## Au5Al2 (C2/c)
r2SCAN results
remark: doubtful: two programs disagree under PBEsol
refractive index n (λ = 193 nm): 1.420

## ZrRuSi (P-62m), uniaxial [11-20] strain of +4.5%
r2SCAN results
refractive index n (λ = 193 nm): 1.927
extinction coefficient k at 193 nm: 1.883